DFT results

aluminium nitride, H$_\text{i}$, charge state +1 by HSE06 (remark: rough, as an atom is too loosely held to be harmonic) → bond-stretching force constant k between H and its nearest N neighbor 41.9 eV/Å², bond-stretching force constant k between H and its nearest Al neighbor 2.1 eV/Å², radial force constant k$_r$ between H and each of the 2nd to 4th closest neighbouring Al atoms 1.4 eV/Å²